{"compound": "HfNi4Al3", "space_group": "R-3m", "method": "r²SCAN", "lightness (L*)": 74, "CIE 1976 a* coordinate": 2, "colour coordinate b*": 3, "C*ab": 3}
{"compound": "LaSc2ZrO", "space_group": "P4/mmm", "method": "r²SCAN", "lightness (L*)": 81, "CIE 1976 a* coordinate": -1, "colour coordinate b*": 2, "C*ab": 3}
{"compound": "Sc2MgTiO", "space_group": "P4/mmm", "method": "r²SCAN", "lightness (L*)": 73, "CIE 1976 a* coordinate": 3, "colour coordinate b*": -2, "C*ab": 4}
{"compound": "LaY2C6", "space_group": "C2/m", "method": "r²SCAN", "lightness (L*)": 91, "CIE 1976 a* coordinate": -5, "colour coordinate b*": 36, "C*ab": 36}
{"compound": "La5Y2In", "space_group": "Fmm2", "method": "r²SCAN", "lightness (L*)": 85, "CIE 1976 a* coordinate": -1, "colour coordinate b*": 2, "C*ab": 2}
{"compound": "ScNiRhAu", "space_group": "Pmmm", "method": "r²SCAN", "lightness (L*)": 82, "CIE 1976 a* coordinate": 0.00, "colour coordinate b*": -1, "C*ab": 1}
{"compound": "HfGa2", "space_group": "Imma", "method": "r²SCAN", "lightness (L*)": 78, "CIE 1976 a* coordinate": 3, "colour coordinate b*": -1, "C*ab": 3}
{"compound": "Cs2TlTeSe", "space_group": "P2_1/m", "method": "r2SCAN+rVV10", "lightness (L*)": 50, "CIE 1976 a* coordinate": -4, "colour coordinate b*": -6, "C*ab": 7}
{"compound": "Ca3La3Ni4", "space_group": "Amm2", "method": "r²SCAN", "lightness (L*)": 80, "CIE 1976 a* coordinate": -2, "colour coordinate b*": 3, "C*ab": 3}
{"compound": "SrLaIn6", "space_group": "P4/mmm", "method": "r²SCAN", "lightness (L*)": 91, "CIE 1976 a* coordinate": -2, "colour coordinate b*": 4, "C*ab": 5}
{"compound": "La2Pd4As3P", "space_group": "P-4m2", "method": "r²SCAN", "lightness (L*)": 72, "CIE 1976 a* coordinate": -1, "colour coordinate b*": -2, "C*ab": 2}
{"compound": "La3ZrSb5", "space_group": "P6_3/mcm", "method": "r2SCAN+rVV10", "lightness (L*)": 75, "CIE 1976 a* coordinate": 1, "colour coordinate b*": 1, "C*ab": 1}
{"compound": "Rh3H8", "space_group": "Pm-3m", "method": "r²SCAN", "lightness (L*)": 76, "CIE 1976 a* coordinate": 0.00, "colour coordinate b*": 7, "C*ab": 7}
{"compound": "Mg2Pd3", "space_group": "P4/mmm", "method": "r²SCAN", "lightness (L*)": 82, "CIE 1976 a* coordinate": -1, "colour coordinate b*": 4, "C*ab": 5}
{"compound": "Sc5CP2", "space_group": "Pbam", "method": "r²SCAN", "lightness (L*)": 62, "CIE 1976 a* coordinate": 9, "colour coordinate b*": -10, "C*ab": 13}
{"compound": "NiGaAl4", "space_group": "I4_1/amd", "method": "r²SCAN", "lightness (L*)": 77, "CIE 1976 a* coordinate": -1, "colour coordinate b*": -12, "C*ab": 12}